Formula & Space group & System & Functional & Strain-induced change in total energy [meV atom⁻¹] & Mean biaxial stress (tension positive) [GPa] \\
\hline
Cu2In2SnSb & P-4m2 & +4.5% biaxial strain in the (001) plane, other dimensions held & SevenNet-0 (machine-learned potential) & 29.19 & 4.051 \\